When the reaction O-H* + O-Mo(NtBu)2(NMe2)* → (O)2Mo(NtBu)2* + HNMe2 (later ligand exchange; following O-H* + Mo(NtBu)2(NMe2)2 → O-Mo(NtBu)2(NMe2)* + HNMe2; the grafted Mo is bonded to one O of the surface) on amorphous SiO2 surface with an OH density of 4.1 nm⁻² (1.45 nm² slab cell) is calculated with r2SCAN+rVV10 (remark: not checked against measurements; may be largely strain; one patch of a glass that a learned potential made), the reaction energy ΔEr to the isolated products is 0.73 eV, the energy of reaction to the adsorbed products (desorption not included) is 0.02 eV and the energy needed to release the adsorbed product into the gas phase is 0.70 eV.
We ran optB88-vdW//rev-vdW-DF2 on the reaction Ni(Me-amd)2* + H* → Ni(Me-amd)* + HMe-amd* on Al/Ni-terminated NiAl(110) (HMe-amd: N,N'-dimethylacetamidine, Me-amd: N,N'-dimethylacetamidinate) (remark: this method puts whole depositions too far uphill) and found that its surface reaction energy ΔE, each adsorbate in its own cell is 0.34 eV.
We ran PBE0-D3(BJ) on r2SCAN+rVV10 geometries on the reaction Al-O + HBr → Al-Br + H-O of one molecule with one Al-O bond in amorphous Al2O3 (at one 1.72 Å bond picked for a low product, with the attacked Al bonded to 4 O, and the leaving O to 3 Al at angles of 127° and 148° to the bond) (remark: the same calculation in r2SCAN+rVV10 missed its lab check on reaction energies; a learned potential made the glass; other bonds change too; the search is unsure in glasses with a metal; the molecule falls apart with no barrier; the attacked bond doesn't fully break) and found that its ΔrE relative to the infinitely separated molecule and glass, negative if exoergic is -0.59 eV.
When the reaction Ru(PhEt)(chd)* → Ru(cyclo[C(CHCH3)CHCHCHCHCH])(chd)* + H* on Ru(0001) (PhEt: ethylbenzene, chd: 1,3-cyclohexadiene) is calculated with r2SCAN+rVV10//rev-vdW-DF2 (remark: this method puts whole depositions too far uphill), the surface reaction energy ΔE, each adsorbate in its own cell is -2.93 eV.